DFT results

Calculations on SiBr4 adsorbed on the (110) facet of Mo5Si3 with Si as the terminating layer with rev-vdW-DF2 (remark: this method missed its lab check on binding energies) yield a harmonic free energy of adsorption at 10 Pa (200 °C) of 0.77 eV, a harmonic free energy of adsorption at 10 Pa (300 °C) of 1.02 eV and a harmonic free energy of adsorption at 10 Pa (400 °C) of 1.27 eV.
With optB88-vdW//rev-vdW-DF2, we obtain for CO2 adsorbed on Ir(211) (remark: the same calculation in rev-vdW-DF2 missed its lab check on binding energies) a harmonic free energy of adsorption at 10 Pa (200 °C) of 0.49 eV, a harmonic free energy of adsorption at 10 Pa (300 °C) of 0.72 eV and a harmonic free energy of adsorption at 10 Pa (400 °C) of 0.94 eV.
With optB88-vdW//rev-vdW-DF2, we obtain for SiCl2 adsorbed on Ru/Si-terminated CsCl-type RuSi(110) (remark: the same calculation in rev-vdW-DF2 missed its lab check on binding energies) a harmonic free energy of adsorption at 10 Pa (200 °C) of -1.17 eV, a harmonic free energy of adsorption at 10 Pa (300 °C) of -0.92 eV and a harmonic free energy of adsorption at 10 Pa (400 °C) of -0.66 eV.
Calculations on adsorbed Mo(CH2CHCH2)4 on Mo(110) with RPBE//rev-vdW-DF2 (remark: the same calculation in rev-vdW-DF2 missed its lab check on binding energies) yield a harmonic free energy of adsorption at 10 Pa (200 °C) of 0.66 eV, a harmonic free energy of adsorption at 10 Pa (300 °C) of 0.92 eV and a harmonic free energy of adsorption at 10 Pa (400 °C) of 1.18 eV.